{"formula": "bare TiC(100) versus methylated amorphous SiO2 (a model of SiOCH), with 2.8 Si-CH3 and 1.4 OH per nm²", "case": "initial uptake of tricarbonyl(2,3-dimethylbutadiene)ruthenium with no inhibitor, precursor at 10 Pa", "xc": "transition-state theory on r²SCAN+rVV10 (no better than guessing on published processes)", "remark": "this method missed its lab check on sticking probabilities; first steps on ideal surfaces, not a film's selectivity; one patch of a glass that a learned potential made; the limits are for a further step that takes 1 s or no time; the slab may have a lower form; this approach missed its lab check on selectivity; uptake on SiOCH may be too low; uptake on TiC(100) may be too high", "lower limit of log10 of the uptake rate on TiC(100) over that on SiOCH (250 °C)": 11.9, "lower limit of log10 of the uptake rate on TiC(100) over that on SiOCH (350 °C)": 8.5, "upper limit of log10 of the uptake rate on TiC(100) over that on SiOCH (250 °C)": 13.5, "upper limit of log10 of the uptake rate on TiC(100) over that on SiOCH (350 °C)": 13.5}